According to LDA (charged gate), H|Si1Ge1|H at −0.7% strain with 12×10¹² electrons per cm² has a Stark shift of the gap of -55 meV and a capacitance-equivalent thickness of 1.64 nm. According to LDA (charged gate), F|Ge2|CH3 at −2.5% strain with 22×10¹² holes per cm² has a Stark shift of the gap of 12 meV, a gate voltage of -4.44 V and a capacitance-equivalent thickness of 1.76 nm.